{"compound": "CrNiAl2", "space_group": "P4/mmm, #123", "method": "PBEsol+DMFT", "maximum long-time d-shell magnetic moment in the paramagnetic phase [Bohr magnetons]": 2.402, "largest equal-time local magnetic moment of any d shell [Bohr magnetons]": 2.947}
{"compound": "WFeCo6", "space_group": "P4/mmm", "method": "PBEsol+DMFT", "remark": "not the ground state", "maximum long-time d-shell magnetic moment in the paramagnetic phase [Bohr magnetons]": 2.172, "largest equal-time local magnetic moment of any d shell [Bohr magnetons]": 2.544}
{"compound": "Ti2InN", "space_group": "P6_3/mmc, #194", "method": "PBEsol+DMFT", "maximum long-time d-shell magnetic moment in the paramagnetic phase [Bohr magnetons]": 0.128, "largest equal-time local magnetic moment of any d shell [Bohr magnetons]": 1.561, "QP mass enhancement": 1.204}
{"compound": "MnNiGe", "space_group": "P6_3/mmc, #194", "method": "PBEsol+DMFT", "maximum long-time d-shell magnetic moment in the paramagnetic phase [Bohr magnetons]": 2.778, "largest equal-time local magnetic moment of any d shell [Bohr magnetons]": 3.128}